Simulation summary

Q: What does PBEsol give for Co6Zn3Al2Ga in Cmmm (on the lattice of Ir6Zn3Al2Ga)?
A: The density of states within about 0.4 eV of the Fermi level is 1.267 states/eV per atom.